Calculated properties

HSE06 hybrid DFT gives orthorhombic Ta$_4$ReWMnCr (Pmm2, No. 25) (3/3 SL) a D(E) averaged from about 0.4 eV below to about 0.4 eV above E$_F$ of 0.470 states/eV per atom. SevenNet-l3i5 (machine-learned potential) predicts that tetragonal CaCoRuSiGe (P4mm, No. 99) (1/1 SL) has a formation enthalpy of -0.58 eV/atom.